DFT results

Hf1 O4 Zr1 [Pc], point defect Ag$_{Hf}$, polar orthorhombic phase, Hf and Zr in alternate (001) planes, charge 0, spin 1/2, about C1 symmetry, nucleus: Zr with 7 O at 2.02 to 2.27 Å, 2.1 Å from the atom with the most spin | DD-PBE0 on HSE06 geometries (remark: not checked against measurements; the sign means little, as η is near 1) | quadrupolar coupling constant of ⁹¹Zr: -29.3 MHz
monoclinic ZrO$_{2}$, H$_{i}$–La$_{Zr}$ center, charge -1, spin 1/2, about C1 symmetry, nucleus: Zr with 7 O at 2.04 to 2.26 Å, 3.34 Å from the atom with the most spin | DD-PBE0 on HSE06 geometries (remark: not checked against measurements; this charge is never the stable one) | quadrupolar coupling constant of ⁹¹Zr: -26.1 MHz